Computed values

## Al2MgZn4 (space group I4/mmm, no. 139)
r2SCAN results
C11: 131 GPa
C12: 42.6 GPa
C13: 56.0 GPa
C33: 130 GPa
C44: 24.7 GPa
C66: 16.8 GPa

## MnPt5Sb (space group P4/mmm, no. 123)
r2SCAN results
intraband plasma frequency: 4.91 eV
rms Fermi velocity ⟨v_F²⟩^(1/2): 6.11 ×10⁵ m/s
bulk resistivity × electron mean free path: 14.1 ×10⁻¹⁶ Ω m²
spin polarization P of the electric current: 43 %

## Al3Rh2Ti (space group P4/mmm, no. 123)
r2SCAN results
remark: metallic, and in good metals electrons carry most of the heat
carrier thermal conductivity at 300 K according to the Wiedemann–Franz law: 40 W/(m K)
Pugh's ratio B/G: 1.71
P-wave velocity V_P: 6.67 km s⁻¹
transverse acoustic velocity: 3.83 km s⁻¹
average sound velocity: 4.25 km s⁻¹
Debye temp.: 522 K
κ_ph,min: 1.4 W/(m K)

## CoO5Sn2 (space group Cmcm, no. 63)
r2SCAN+U results
C11: 255 GPa
C12: 127 GPa
C13: 101 GPa
C22: 276 GPa
C23: 97.0 GPa
C33: 275 GPa

## Nb2Ni2Pd (space group P4/mbm, no. 127)
r2SCAN results
absolute value of the nuclear quadrupole coupling constant of nickel: 16.0 MHz
position of the highest-frequency peak in the nickel NQR spectrum: 8.19 MHz
zz component of the Pd electric-field-gradient tensor in its principal axis system: 5.33 ×10²¹ V/m²
η of the EFG at Pd: 0.00
absolute value of the nuclear quadrupole coupling constant of palladium: 85.0 MHz
position of the highest-frequency peak in the palladium NQR spectrum: 25.5 MHz

## Ba3O9ScTi2 (space group P-3m1, no. 164)
r2SCAN results
Curie point T_c: 116 K
T_ord (mean field): 170 K
Curie–Weiss temperature: 170 K
magnon bandwidth: 440 meV

## BeLi2O4Pb (space group I-4, no. 82)
r2SCAN results
electron effective mass: 0.49 m_e

## Ag2Ga2Mg (space group I4/mmm, no. 139)
r2SCAN results
absorption cross section per particle volume (C_abs/V) for a small sphere immersed in water, 400 to 700 nm: 9.4 μm²/μm³
absorption cross section per particle volume (C_abs/V) for a small sphere immersed in water, 700 to 1350 nm: 3.0 μm²/μm³

## Co2Te (space group Cmcm, no. 63)
r2SCAN+rVV10 results
magnetic moment per atom: 1.04 μB/atom

## TaZn (space group P4/mmm, no. 123)
r2SCAN results
reflectivity for light of wavelength 450 nm: 45 %
reflectivity for light of wavelength 550 nm: 50 %
reflectivity for light of wavelength 633 nm: 52 %
reflectivity for light of wavelength 650 nm: 52 %

## LaZn (space group Pnma, no. 62)
r2SCAN results
intraband plasma frequency: 2.51 eV
rms Fermi velocity ⟨v_F²⟩^(1/2): 3.37 ×10⁵ m/s
bulk resistivity × electron mean free path: 28.9 ×10⁻¹⁶ Ω m²
lowest Drude plasma frequency: 2.27 eV
maximum plasma energy ħω_p: 2.87 eV
resistivity scaling figure of merit ρλ for the best axis: 25.6 ×10⁻¹⁶ Ω m²

## C16H22CuN4O10 (space group P-1, no. 2)
r2SCAN+rVV10 results
conduction-band effective mass along the [1−10] axis: 49 m_e